Simulation summary

We ran r2SCAN meta-GGA on the (100) face of SbTeU (space group P4/nmm, no. 129) (10.6 Å film) and found that its density of states within about 0.2 eV of the Fermi level is 0.918 states/eV per atom, its spin polarisation near the Fermi level is 97.00 % and its largest spin moment on one atom is 2.681 μB.
We ran DFT (PBEsol) on the (001) face of AsCr₂ (space group P4/nmm, no. 129) (6.2 Å film) (remark: doubtful) and found that its density of states within about 0.2 eV of the Fermi level is 0.827 states/eV per atom, its spin polarisation near the Fermi level is 48.63 % and its largest spin moment on one atom is 1.670 μB.
When a freestanding sheet of Se₄SnZr (space group C2/m, no. 12) (2 layers) is calculated with r2SCAN+D3(BJ), the density of states within about 0.2 eV of the Fermi level is 0.163 states/eV per atom.
When the (001) face of AuSn₂ (space group C2/c, no. 15) (4.3 Å film) is calculated with DFT (PBEsol), the density of states within about 0.2 eV of the Fermi level is 0.432 states/eV per atom.
When C₂RhU₂ (space group I4/mmm, no. 139) is calculated with optB86b-vdW, the density of states within about 0.2 eV of the Fermi level is 1.624 states/eV per atom, the spin polarisation near the Fermi level is 54.68 % and the largest spin moment on one atom is 0.823 μB.
We ran r2SCAN+rVV10 on GaHfPdRu (space group I-4m2, no. 119) and found that its density of states within about 0.2 eV of the Fermi level is 0.251 states/eV per atom and its mean Fermi velocity is 7.276 10⁵ m/s.
When the (100) face of AgBa₂ (space group I4/mmm, no. 139) (12.2 Å film) is calculated with N12, the density of states within about 0.2 eV of the Fermi level is 1.019 states/eV per atom.
We ran BEEF-vdW on Mg2ScSn3 (space group Cmmm) and found that its density of states within about 0.2 eV of the Fermi level is 0.482 states/eV per atom.
When the (010) face of NiRhY₃ (space group P2₁/m, no. 11) (7.9 Å film) is calculated with DFT-LDA, the density of states within about 0.2 eV of the Fermi level is 0.878 states/eV per atom.
We ran r2SCAN meta-GGA on the (100) face of Ag₂LaPd₅ (space group I4/mmm, no. 139) (10.4 Å film) (remark: doubtful) and found that its density of states within about 0.2 eV of the Fermi level is 0.281 states/eV per atom.
We ran HSE06 hybrid DFT on the (10-11) face of Ni₆W₇ (space group R-3m, no. 166) (8.1 Å film) and found that its density of states within about 0.2 eV of the Fermi level is 0.595 states/eV per atom.
We ran DFT (PBEsol) on the (100) face of AlHf₄P (space group I422, no. 97) (16.3 Å film) and found that its density of states within about 0.2 eV of the Fermi level is 0.544 states/eV per atom.
We ran DFT (PBEsol) on the (10-11) surface of Co7Pt6 (space group R-3m) (4.0 Å film) and found that its density of states within about 0.2 eV of the Fermi level is 1.141 states/eV per atom, its spin polarisation near the Fermi level is -63.48 % and its largest spin moment on one atom is 2.026 μB.
We ran r2SCAN+SOC on CaIrP (space group I4₁md, no. 109) and found that its density of states within about 0.2 eV of the Fermi level is 0.368 states/eV per atom.
When the (110) face of MnN₂Ni (space group I-42d, no. 122) (9.0 Å film) is calculated with r2SCAN+rVV10, the density of states within about 0.2 eV of the Fermi level is 0.632 states/eV per atom.
When Ga₃NiSr (space group I4mm, no. 107) is calculated with DFT (PBEsol), the density of states within about 0.2 eV of the Fermi level is 0.505 states/eV per atom.
When the (100) face of CuHf₂In (space group I4/mmm, no. 139) (11.0 Å film) is calculated with SOGGA, the density of states within about 0.2 eV of the Fermi level is 0.955 states/eV per atom.
We ran r2SCAN+SOC on the (100) face of AlRh₅ (space group Cmmm, no. 65) (11.3 Å film) and found that its density of states within about 0.2 eV of the Fermi level is 1.248 states/eV per atom.
When the (110) face of FeN₂Sr (space group P2₁/c, no. 14) (8.8 Å film) is calculated with HSE06 hybrid DFT, the density of states within about 0.2 eV of the Fermi level is 0.176 states/eV per atom.
When the (110) surface of IrRh3 (space group Pmmm) (10.9 Å film) is calculated with HSE06 hybrid DFT (remark: doubtful), the density of states within about 0.2 eV of the Fermi level is 0.978 states/eV per atom.
We ran DFT-LDA on the (0001) surface of WCuAl (space group P3112) (6.4 Å film) and found that its density of states within about 0.2 eV of the Fermi level is 0.692 states/eV per atom.
We ran r2SCAN meta-GGA on Co₄Cr (space group I4/m, no. 87) (remark: doubtful) and found that its density of states within about 0.2 eV of the Fermi level is 1.026 states/eV per atom, its spin polarisation near the Fermi level is -60.24 % and its largest spin moment on one atom is 2.568 μB.
When the (11-20) face of AsN₂SZr₄ (space group P-6m2, no. 187) (6.8 Å film) is calculated with r2SCAN+D3(BJ), the density of states within about 0.2 eV of the Fermi level is 0.482 states/eV per atom.
When the (100) face of AsYZr (space group P4/nmm, no. 129) (4.1 Å film) is calculated with HSE06 hybrid DFT, the density of states within about 0.2 eV of the Fermi level is 1.310 states/eV per atom.
We ran HISS on the (10-11) face of CoIr (space group P-3m1, no. 164) (6.6 Å film) and found that its density of states within about 0.2 eV of the Fermi level is 0.411 states/eV per atom, its spin polarisation near the Fermi level is 0.35 % and its largest spin moment on one atom is 2.262 μB.
We ran HSE06 hybrid DFT on the (010) face of ScSeTe (space group Cmcm, no. 63) (14.5 Å film) and found that its density of states within about 0.2 eV of the Fermi level is 0.713 states/eV per atom.
We ran r2SCAN meta-GGA on Ag2In3 (space group C2/m) and found that its density of states within about 0.2 eV of the Fermi level is 0.344 states/eV per atom.
We ran DFT (PBEsol) on the (11-20) face of HfN₂Ti (space group P6₃/mmc, no. 194) (4.6 Å film) and found that its density of states within about 0.2 eV of the Fermi level is 0.640 states/eV per atom.
We ran TM on AgAuScY (space group P4mm, no. 99) and found that its density of states within about 0.2 eV of the Fermi level is 0.746 states/eV per atom and its mean Fermi velocity is 4.329 10⁵ m/s.
When a (10-10) thin film of Ag₆Ba₂La (about 7 Å thick ({11-20} on the underlying hexagonal axes), with Cd for the outermost Ag) is calculated with WC (remark: doubtful), the density of states within about 0.2 eV of the Fermi level is 0.939 states/eV per atom.
We ran DFT (PBEsol) on a (110) thin film of AsNZr₂ (about 8 Å thick ({100} on the underlying cubic axes)) and found that its density of states within about 0.2 eV of the Fermi level is 0.489 states/eV per atom.
We ran r2SCAN meta-GGA on the (101) face of GeSb₂Ti₅ (space group I4/mcm, no. 140) (9.2 Å film) and found that its density of states within about 0.2 eV of the Fermi level is 1.036 states/eV per atom.